1. YNbO4 (001) surface (P2/c, no. 13), 5.3 Å thin film: PBE electron affinity 2.90 eV
2. ZrO2 (100) surface (P42/nmc, no. 137), 3.6 Å thin film: PBE ionization energy 6.10 eV
3. Ga2Al2N3P (Pm, no. 6), point defect O(N) (site 3 of 3), substituted fraction x = 1/12: LDA substitution energy -1.38 eV
4. double perovskite Ba2NaOsO6, point defect Rb(Ba), substituted fraction x = 1/8: PBE lattice constant a 8.374 Å, mean distance from the doped site to its 12 nearest neighbours 3.037 Å, change in volume per atom 0.617 %